We ran r2SCAN meta-GGA on CdGa3As3Te in P63mc and found that its density is 5.44 g/cm³, its energy above competing phases is 85 meV/atom and its cohesive energy is 2.96 eV/atom.